First-principles data

Crystal, Case, Theory, Remark, Result
"Si(100)(2×1)-H, one H per dimer atom, with F substituted for H at 3.4 nm⁻²", "one impact of a neutral 25 eV Ar atom, incident along the normal, on a line that passes 1.44 Å from F 1.5 Å above the top and 1.75 Å from Si at the top, slab at 0 K, at the moment of the greatest force on the projectile", r2SCAN, "not checked against measurements; one trajectory, not a mean", potential energy relative to the slab at rest and the projectile at infinity 8.77 eV
gaseous HfCp, name: (cyclopentadienyl)hafnium, binary-encounter-Bethe (BEB) theory on G0W0 levels//ωB97X-D3(BJ), not checked against measurements, total electron-impact ionization cross section at the peak 18.9 Å²; incident electron energy at maximum ionization cross section 60 eV
non-crystalline In–Ga–Zn oxide with [In]:[Ga]:[Zn] = 2:3:1, "O atom (bonded to 3 Ga; 3.43 Å from the defect) at an O vacancy holding two H (charge +2; as one H on metal and a hydroxyl; the missing O was bonded to 2 In and 2 Ga; nearest metals Ga at 1.9 Å, Ga at 2.4 Å, In at 2.5 Å, In at 3.0 Å and In at 3.4 Å)", r2SCAN, such values missed their lab check; a learned potential made the glass, ¹⁷O NMR quadrupolar coupling parameter C_Q 4.44 MHz; η_Q 0.45
wurtzite aluminium nitride, "hafnium substitutional on aluminum, charge -1, spin 1, about Cs symmetry, nucleus: Al with 4 N at 1.87 to 1.91 Å, 3.35 Å from the atom with the most spin", DD-PBE0 on HSE06 geometries, the ground state is unsure, ²⁷Al quadrupolar coupling constant -3.09 MHz; integrated spin magnetization in the atom's Voronoi volume 0.011 electrons